Calculated properties

We ran rev-vdW-DF2 on the band of the bend of OH bonded to Si (the 3rd highest in wavenumber of 3 such; one mode per cell) at the reacting site after the step O-H* + SiMe2(NMe2)2 → O-SiMe2(NMe2)* + HNMe2 on α-cristobalite SiO2(101) with a single-silanol density of 4.9 nm⁻² (1.6 nm² cell) (remark: not checked against measurements; the product may have lower forms) and found that its infrared intensity (per cell, field normal to the surface) is 0.1 km/mol.
When the band of the rock of CH3 bonded to Si (mixed with the wag of SiH2 bonded to C and Si; Si-C stretch of CH3 bonded to Si; the lower in wavenumber of 2 such; one mode per cell) at the reacting site after the step SiH3CH3(g) → SiH2CH3* + H* (at two bonded surface atoms (bare Si and bare Si)) on otherwise H-terminated Si(110) (1.3 nm² cell) is calculated with rev-vdW-DF2 (remark: not checked against measurements; the product may have lower forms), the infrared intensity (per cell, field normal to the surface) is 4.1 km/mol.
We ran DFT-PBEsol on the band of the less bonded N-H stretch of hydrogen-bonded NH2 bonded to Mo and Si (one mode per cell) at the reacting site after the step Mo(CO)6 → Mo(CO)5* + CO on (0001) surface of β-Si3N4 bearing 6.0 NH2 and 6.0 NH per square nanometer (1.5 nm² cell) (remark: not checked against measurements; the product may have lower forms) and found that its infrared intensity (per cell, field normal to the surface) is 7.4 km/mol.